First-principles data

## triclinic TiSi2GeO8 (space group P-1, triclinic), pressure: 16 GPa
r2SCAN results
lattice parameter a: 4.277 Å
lattice parameter b: 5.044 Å
c: 5.054 Å
mass density: 5.042 g/cc
mean NN distance: 1.770 Å
minimum first-shell distance around Si: 1.729 Å

## anti-NiAs-type NbN
PBEsol results
lattice parameter a: 2.957 Å
c: 5.506 Å
mass density: 8.515 g/cc
mean NN distance: 2.193 Å
minimum first-shell distance around Nb: 2.193 Å
distance from Nb to its farthest first-shell neighbor: 2.193 Å
observed: a = 2.968, c = 5.549 Å (δ', anti-NiAs type, 298 K); NbN (cubic, Fm-3m): density 8.36 g/cm³ (theoretical density)